Computed values

At the HSE level, the (010) surface of Cu2AsSe2S in Cmc21 (3.7 Å film) shows a work function of 5.87 eV.
According to LDA, the (10-10) surface of Li2NbF6 in P-31m (12.8 Å film) (remark: doubtful) has a work function of 3.19 eV.
At the r2SCAN+SOC level, ZrHfCN(100) surface in I-4m2, tetragonal (film thickness 4.6 Å) shows a work function of 2.42 eV.
According to r²SCAN, a (110) film of ZrTiCoPd (about 8 Å thick (on the ordered crystal's own axes)) has a work function of 3.84 eV.
At the r²SCAN level, a (001) surface slab of In2ZnSc (~7 Å slab cut parallel to the {0001} planes of the hexagonal parent structure) shows a work function of 3.96 eV.
According to HSE, Ni3W4(010) surface in Cm, monoclinic (film thickness 5.3 Å) (remark: doubtful: the cells may differ in a second way, such as a distortion that only some of them made, so their differences needn't come from the stated change) has a work function of 4.26 eV.
According to GGA-PBEsol, Sb4Te3(11-20) surface in R-3m, rhombohedral (film thickness 6.5 Å) has a work function of 4.51 eV.
At the HSE level, Ti3Ta2C5(010) surface in Immm, orthorhombic (film thickness 4.4 Å) (remark: doubtful) shows a work function of 3.37 eV.
At the LDA level, CuZr4C2N(11-20) surface in R-3m, rhombohedral (film thickness 6.6 Å) shows a work function of 3.32 eV.
According to r²SCAN, PtSeTe(010) surface in P2_1/m, monoclinic (film thickness 7.8 Å) has a work function of 5.15 eV.
At the LDA level, the (001) surface of orthorhombic PtSi in Pnma (8.9 Å film) shows a work function of 5.02 eV. In experiments on PtSi (Pnma), the work function is 4.97 eV.
At the HSE level, MoTiC(110) surface in I4_1md, tetragonal (film thickness 4.5 Å) shows a work function of 3.39 eV.
According to vdW-DF3-opt1, the (001) surface of Y2Pt6Si in C2/m (11.7 Å film) has a work function of 4.95 eV.
At the HSE level, FeNb8(010) surface in Fmmm, orthorhombic (film thickness 19.4 Å) shows a work function of 3.88 eV.
According to AM05, Mo3W2V3(100) surface in Immm, orthorhombic (film thickness 7.7 Å) has a work function of 3.35 eV.
At the HISS level, Cr5V3(110) surface in P4/mmm, tetragonal (film thickness 10.1 Å) shows a work function of 4.82 eV.